Calculated properties

[DFT (PBE)] AlCTi3 (Pm-3m, cubic): DOS within ~0.4 eV of EF = 0.649 states/eV per atom
[DFT (PBEsol)] GeSiTaW (Pmm2, orthorhombic), 1 + 1 superlattice: DOS within ~0.4 eV of EF = 0.490 states/eV per atom
[DFT (PBEsol)] CoNi2PdPt (Pc, monoclinic), 2 + 2 superlattice: DOS within ~0.4 eV of EF = 1.308 states/eV per atom, spin polarization near EF = -57.10 %, largest on-site spin moment = 1.829 μ_B
[DFT (PBEsol)] AsCdMg2P (Pmm2, orthorhombic), 3 + 3 superlattice (remark: doubtful: differences from other cells or methods may come from unequal k-meshes, smearings or other settings): DOS within ~0.4 eV of EF = 0.134 states/eV per atom
[TPSS] MoNbSe4 (P-6m2, hexagonal) (remark: doubtful): DOS within ~0.4 eV of EF = 0.386 states/eV per atom
[DFT (PBEsol)] As2Mg3P2Sb2 (Cmm2, orthorhombic), 1 + 1 superlattice: DOS within ~0.4 eV of EF = 0.253 states/eV per atom
[RPBE] As2Cd2Eu (P-3m1, trigonal) (remark: doubtful): DOS within ~0.4 eV of EF = 0.040 states/eV per atom, spin polarization near EF = 62.96 %
[WC] ordered Ta0.5Nb0.5N (Pmma, orthorhombic): DOS within ~0.4 eV of EF = 0.189 states/eV per atom
[AM05] face-centered cubic Ir: DOS within ~0.4 eV of EF = 0.987 states/eV per atom
[r2SCAN meta-GGA] Ga2AlBN2As2 (Pc), 2 + 2 superlattice: DOS within ~0.4 eV of EF = 0.055 states/eV per atom
[DFT-LDA] ordered MnSTe0.5Se0.5 (Pm, monoclinic), 1 + 1 superlattice: DOS within ~0.4 eV of EF = 0.577 states/eV per atom, spin polarization near EF = -24.73 %, largest on-site spin moment = 2.571 μ_B
[DFT-LDA] IrMo4Nb2Pt (Pm, monoclinic): DOS within ~0.4 eV of EF = 1.040 states/eV per atom